First-principles data

Within r2SCAN shifted to the HSE06 gap with spin–orbit coupling, Bi2 Cs3 S6 Sc1 (C2/m) is found to have a n_∞ of 2.69, an ε_∞ of 7.22, an index of refraction at 589 nm of 3.17, a static electronic birefringence of 0.284, an optical birefringence at 589 nm of 0.575 and a direct absorption edge (α = 1 μm⁻¹) of 2.28 eV.
C20H28N8Na2NiO6 (P-1) was studied in r2SCAN+rVV10 shifted to the HSE06 gap, where its n_∞ equals 1.65, its ε_∞ equals 2.71, its index of refraction at 589 nm equals 1.68, its static electronic birefringence equals 0.194, its optical birefringence at 589 nm equals 0.211 and its reciprocal dispersive power equals 32.